DFT (r2SCAN) run on CsF6Pd2 (Imma) finished: V/N = 17.5 Å³ per atom
a test of r2SCAN's magnetic order (no splitting calculated) run on H2Na3O6Os (P2_1/m) finished: HSE06 mean altermagnetic band splitting = 0.000 eV
DFT (PBEsol) run on ilmenite-type O3SnTi finished: E_f = -2.40 eV per atom
DFT (r2SCAN) run on L12 FeNi3 (Pm-3m) finished: E_AFM − E_FM at the same geometry = 111.6 meV per magnetic atom, change in E_AFM − E_FM per 1% volume expansion = 0.35 meV per magnetic atom, relative volume difference between parallel and antiparallel spin alignments (parallel minus antiparallel) = 0.24 %, ratio of magnetic moment magnitudes, parallel to antiparallel spin order = 1.45
r2SCAN+rVV10 run on RbNaCaCl4 (P4122) finished: V/N = 29.0 Å³ per atom
DFT (r2SCAN) run on CaTi4O9 (I-4) finished: V/N = 11.3 Å³ per atom
DFT (r2SCAN) run on CaIrO5Si (C2/c) finished: E_f = -2.34 eV per atom
DFT (PBEsol) run on Mn2SiB2 (Cmmm) finished: magnetic moment per atom = 0.00 μB per atom
DFT (r2SCAN) run on CrO6Sr2U (P2_1/c) finished: V/N = 13.5 Å³ per atom
r2SCAN+rVV10 run on Cs2MnSe2 (Ibam) finished: largest atom-resolved magnetic moment = 4.21 μ_B, spontaneous magnetization = 0.00 T, magnetic energy difference ΔE = E_other − E_FM (lowest-energy other order) = -126 meV per magnetic atom
a learned potential, which relaxed it where DFT didn't run on H9NaO5 (Pm) finished: relaxed volume (MLIP only) = 8.57 Å³ per atom, formation energy ΔE_f predicted by a machine-learned interatomic potential (MLIP) for its own relaxed structure = -1.182 eV per atom, MLIP E_hull (MLIP-relaxed structure) = 38 meV per atom
DFT (PBE) run on GaAl3O6 (Pc) finished: bulk elastic modulus = 222 GPa
DFT (PBE) run on La3GaBr3 (Pm-3m) finished: ρ = 5.19 g/cc, energy relative to competing phases = -46 meV per atom, E_coh = 4.19 eV per atom, density of states at the Fermi level = 0.26 per eV per atom
DFT (PBE) run on LiSc2Sn2 (P4/mbm) finished: E_f = -0.51 eV per atom
DFT (r2SCAN) run on NaO6OsSi (P312) finished: V/N = 11.8 Å³ per atom
DFT (r2SCAN) run on HgMo6S8 (R-3) finished: V/N = 18.7 Å³ per atom
DFT (PBE) run on AlILa2Zn (P6_3mc) finished: calculated energy gap = 0.00 eV
DD-r2SCANH with spin-orbit coupling run on LuOCl (lutetium oxide chloride) (Pmmn) finished: calculated energy gap = 8.21 eV
DFT (r2SCAN) run on Au2Cu5O8 (Immm) finished: V/N = 13.3 Å³ per atom
DFT (r2SCAN) run on As2Ge3Na2O12 (R-3) finished: ρ = 5.20 g/cc, energy relative to competing phases = 74 meV per atom, E_coh = 4.47 eV per atom
DFT (r2SCAN) run on Cr2NaO8Rb3 (P-3m1), non-spin-polarized finished: ρ = 3.57 g/cc, E_coh = 4.50 eV per atom
r2SCAN+rVV10 run on KBaBi (P63/mmc) finished: shear modulus G = 13.8 GPa, Young's modulus E = 34.5 GPa
r2SCAN+rVV10 run on B2FHgO3 (R-3) finished: shear modulus G = 24.5 GPa, Young's modulus E = 64.3 GPa
DFT (r2SCAN) run on Gd2Ni2Sn (Immm) finished: E_f = -0.55 eV per atom